At the HISS level, a Ga DB (As_3 back-bonds) with added Cl near the Al₂O₃/In₀.₅Ga₀.₅As(110) interface (distance into In₀.₅Ga₀.₅As from interface 1: 1.1 Å (upper (110) face of In₀.₅Ga₀.₅As, Al₂O₃ overlayer)) (remark: one site in one model; the site was built around H, so may be tight; a lower structure may be missing; the passivant also bonds to other atoms; not checked against measurements) shows an energy gain on capture of a free Cl atom (positive if bound) without change of the charge state 0 of 3.76 eV, a binding energy of Cl in the p-type limit (E_F at the In₀.₅Ga₀.₅As VBM, free-atom reference, positive if bound) of 2.58 eV, an energy cost of removing the bound Cl as a free atom with E_F at mid-gap of In₀.₅Ga₀.₅As of 3.00 eV and a Cl removal energy referenced to the free atom at E_F = E_v + E_g of In₀.₅Ga₀.₅As (positive if bound) of 3.42 eV.

According to TASK, interstitial-type C defect near the boundary of non-crystalline Al₂O₃ on non-crystalline InGaZn₄O₇ (5.7 Å into the amorphous InGaZn4O7 from interface 2, bonded to 3 O at charge +4, bonded to 1 In + 2 O at charge +2) (remark: one site in one model; one charge is only metastable; includes a wider rearrangement of the stack; not converged with the cell's size; an unsure charge correction; its depth differs with its charge; the same calculation in HSE06 missed its lab check) has a (+4/+3) charge transition level above the a-InGaZn₄O₇ VBM of 3.50 eV.